DFT results

compound  symmetry  system  theory  remark  calculated electronic band gap [eV]  measured
Br5Fr2NbSe  I4mm, #107  (100) facet, 15.1 Å slab  HSE12  -  2.8  -
O6Ti2W  P-31m, #162  (10-10) facet, 8.6 Å slab  r²SCAN  -  0.0  -
SrS3 (strontium trisulfide)  P-42_1m, #113  (100) facet, 6.7 Å slab  GW (G0W0 from r2SCAN)  -  3.8  -
Au2BaInSn  -  (100)-cut slab, t ≈ 9 Å, outermost Au atoms replaced with Ag  GGA-PBEsol  -  0.0  -
GaSb (gallium(III) antimonide)  -  -  LDA  doubtful: the result may owe much to the strain of another method's geometry  0.0  band gap 0.7 eV (ZnS type, 298 K)
perovskite LuGaO3  Pnma  (100) surface, 11.0 Å film  HSE12s+SOC  -  4.5  -
CuNi2Pt2Ru3  I4mm, #107  -  r²SCAN  -  0.0  -
ordered Sn0.25Ge0.75Se0.75Te0.25  Cm, #8  -  HSE  -  0.7  -
B4Sc  P4/mbm, #127  -  HSE  -  0.0  -
Co2Ni7  P-31m, #162  -  r²SCAN  -  0.0  -
In3SbTe2 (indium antimony telluride)  P-3m1, #164  (10-10) facet, 3.7 Å slab  HISS  -  0.0  -
Al3Au3La  Pmmn, #59  (010) facet, 10.6 Å slab  HSE  -  0.0  -
PPtTb  P-6m2, #187  -  LDA+U  -  0.0  -
Ba2Zn2SiSn  P-6m2  (11-20) surface, 6.7 Å film  HISS  doubtful  0.2  -
Mg5PdAg4  -  (101) film, about 13 Å thick ({510} on the underlying cubic axes), with Au for the outermost Ag  HSE  -  0.0  -
C2SbSc4Te  P-6m2, #187  -  HSE  -  0.0  -